- orthorhombic NiBe$_4$O$_5$ (#31): r2SCAN cell volume per atom 7 Å³ per atom
- trigonal GaNiTe$_2$ (#156), compare: mixture: BEEF-vdW against the same mixture relaxed again formation energy from competing phases (BEEF-vdW) 53 meV/atom
- In2Si (P-3m1): r2SCAN cell volume per atom 25 Å³ per atom
- Th2HfO6 (P2/c): r2SCAN enthalpy of formation -4.0 eV per atom